- film of trigonal SiO2(10-10) on RuAl(110): r²SCAN+rVV10 (remark: this method missed its lab check) film's out-of-plane static permittivity 4.59